Calculated properties

| Crystal | Space group | Case | Method | Result |
|---|---|---|---|---|
| NiIrCuSn | F-43m | 193Ir Mössbauer spectroscopy | DFT-r2SCAN | isomeric shift of iridium referred to Ir metal -0.68 mm/s; electric quadrupole splitting at the iridium nucleus 0.00 mm/s |
| Y3Ir2Al9 | Immm | 193Ir Mössbauer spectrum | DFT-r2SCAN | isomeric shift of iridium referred to Ir metal -0.03 mm/s |
| La4IrPS2 | P2/m | 193Ir Mössbauer spectroscopy | r²SCAN+rVV10 | isomeric shift of iridium referred to Ir metal 3.81 mm/s |
| Li4PdIrO6 | C2 | 193Ir Mössbauer spectroscopy | DFT-r2SCAN | isomeric shift of iridium referred to Ir metal -0.73 mm/s |
| Ir2Ge5 | C2/c | 193Ir Mössbauer spectroscopy | DFT-r2SCAN | isomeric shift of iridium referred to Ir metal 0.14 mm/s |
| VCoRuIr | Pmmm | 193Ir Mössbauer spectroscopy | DFT-r2SCAN | isomeric shift of iridium referred to Ir metal 1.52 mm/s |
| RhIrGa2 | P4/mmm | 193Ir Mössbauer spectroscopy | DFT-r2SCAN | isomeric shift of iridium referred to Ir metal -1.26 mm/s |
| KIr2As2 | I4/mmm | 193Ir Mössbauer spectroscopy | DFT-r2SCAN | isomeric shift of iridium referred to Ir metal -0.76 mm/s |
| Sc2OsIr | Fm-3m | 193Ir Mössbauer spectroscopy | DFT-r2SCAN | isomeric shift of iridium referred to Ir metal 1.18 mm/s; electric quadrupole splitting at the iridium nucleus 0.00 mm/s |
| Y2Ru3Ir | P63/mmc | 193Ir Mössbauer spectrum | DFT-r2SCAN | isomeric shift of iridium referred to Ir metal 1.30 mm/s |
| TiIrZn2 | P21/m | 193Ir Mössbauer spectroscopy | DFT-r2SCAN | isomeric shift of iridium referred to Ir metal 0.97 mm/s |
| V6RuIr | Amm2 | 193Ir Mössbauer spectroscopy | DFT-r2SCAN | isomeric shift of iridium referred to Ir metal 2.09 mm/s |
| ThMgIr2H6 | R-3m | 193Ir Mössbauer spectrum | DFT-r2SCAN | isomeric shift of iridium referred to Ir metal 0.13 mm/s |
| Y4IrSn3 | Pmm2 | 193Ir Mössbauer spectroscopy | DFT-r2SCAN | isomeric shift of iridium referred to Ir metal 1.22 mm/s |
| LaIrGeO | P4/nmm | 193Ir Mössbauer spectroscopy | DFT-r2SCAN | isomeric shift of iridium referred to Ir metal -0.41 mm/s |
| Sc2Ni3IrSi4 | P-4m2 | 193Ir Mössbauer spectrum | DFT-r2SCAN | isomeric shift of iridium referred to Ir metal 0.52 mm/s |
| Zr2MoIr | P4/mmm | 193Ir Mössbauer spectrum | DFT-r2SCAN | isomeric shift of iridium referred to Ir metal 1.48 mm/s |
| LaCoIrGe2 | I-4m2 | 193Ir Mössbauer spectroscopy | DFT-r2SCAN | isomeric shift of iridium referred to Ir metal 0.00 mm/s |
| La3IrSn2 | Pnma | 193Ir Mössbauer spectroscopy | DFT-r2SCAN | isomeric shift of iridium referred to Ir metal 0.92 mm/s |
| Y6IrI10 | P-1 | 193Ir Mössbauer spectroscopy | r²SCAN+rVV10 | isomeric shift of iridium referred to Ir metal 3.36 mm/s |
| BaIrAs2 | Cmcm | 193Ir Mössbauer spectroscopy | DFT-r2SCAN | isomeric shift of iridium referred to Ir metal 0.00 mm/s |
| VRh2Ir | Cmcm | 193Ir Mössbauer spectroscopy | DFT-r2SCAN | isomeric shift of iridium referred to Ir metal 1.14 mm/s |
| Sc2IrAuGa4 | Amm2 | 193Ir Mössbauer spectroscopy | DFT-r2SCAN | isomeric shift of iridium referred to Ir metal 0.19 mm/s |
| Mg5Ir | C2/m | 193Ir Mössbauer spectroscopy | DFT-r2SCAN | isomeric shift of iridium referred to Ir metal -0.09 mm/s |
| Hf3IrGa3 | Cmcm | 193Ir Mössbauer spectroscopy | DFT-r2SCAN | isomeric shift of iridium referred to Ir metal 0.37 mm/s |
| CsNiIrF6 | Imma | 193Ir Mössbauer spectroscopy | DFT-r2SCAN | isomeric shift of iridium referred to Ir metal -3.06 mm/s |
| IrBi2 | P21/c | 193Ir Mössbauer spectroscopy | r²SCAN+rVV10 | isomeric shift of iridium referred to Ir metal -0.71 mm/s |
| TiTaVIr | Pmmm | 193Ir Mössbauer spectrum | DFT-r2SCAN | isomeric shift of iridium referred to Ir metal 1.65 mm/s |
| CaMgIrSn | Cmc21 | 193Ir Mössbauer spectrum | DFT-r2SCAN | isomeric shift of iridium referred to Ir metal 0.52 mm/s |
| KNaIrF6 | P312 | 193Ir Mössbauer spectroscopy | DFT-r2SCAN | isomeric shift of iridium referred to Ir metal -1.65 mm/s |
| Nb3Ru3Ir2 | Pmmm | 193Ir Mössbauer spectroscopy | DFT-r2SCAN | isomeric shift of iridium referred to Ir metal 1.27 mm/s |
| La2IrGa2 | C2/m | 193Ir Mössbauer spectroscopy | DFT-r2SCAN | isomeric shift of iridium referred to Ir metal 1.59 mm/s |